DFT results

Au2InSn4 (R-3m, #166) by DFT-HSE06 => lowest Γ-point phonon frequency excluding acoustic modes (imaginary reported as negative) 31.30 cm⁻¹
Pb3P2Se6 (P-3, #147), under uniaxial strain of +2% in the [1-100] direction by DFT-HSE06 => c-axis lattice parameter 6.734 angstrom, density 6.031 g/cm³, mean nearest-neighbour (NN) spacing 2.487 angstrom, min. P–1NN distance 2.262 angstrom, first-shell P bond distance (max.) 2.269 angstrom, average lateral strain -0.790 %
VOF2 (Imm2, #44), ferromagnetic alignment by r²SCAN+D3(BJ) => magnetization M 0.25 μB per atom
CsNa2PO4 (I-42m, #121), same cell size and shape as CsNa2VO4 by DFT-PBEsol => average electron effective mass 0.45 mₑ
Y3TiSn2N2 (P3m1, #156) by DFT-PBEsol => average volume per atom 18.5 Å3/atom
Lu2AlNbO7 (Cm, #8), +0.8% (001) biaxial strain by DFT-PBEsol (remark: doubtful) => hole effective mass (harmonic mean over directions) 3.325 mₑ
YCo2NiGa4 (R-3m), -0.5% uniaxial strain along [0001] by r²SCAN+rVV10 => mean density of states in a window of roughly ±0.2 eV centred on EF 0.518 states/eV per atom, E_strained − E_unstrained 0.174 meV/atom, uniaxial stress (tension positive) -0.771 GPa
BaYSe2Cl (P4/mmm, #123) by mBEEF => calculated VBM–CBM gap 2.00 eV
Zr2Ti2CN3 (R3m), +1.2% uniaxial strain along [0001] by v2-sregTM => calculated VBM–CBM gap 0.00 eV
Mg2Cd3AgCu2 (C222, #21) by DFT-HSE06 => mean density of states in a window of roughly ±0.2 eV centred on EF 0.224 states/eV per atom
ZnSnF6 (R-3, #148) by PET-MAD-S 1.6 (machine-learned potential) => GH 27.99 GPa, Hill-averaged Young's modulus 62.91 GPa, C11 55.69 GPa, C12 -8.14 GPa, C13 26.34 GPa, C33 88.51 GPa
ordered HfS0.2Se1.8 (P3m1, #156) by DFT (LDA) => hole effective mass (harmonic mean over directions) 0.246 mₑ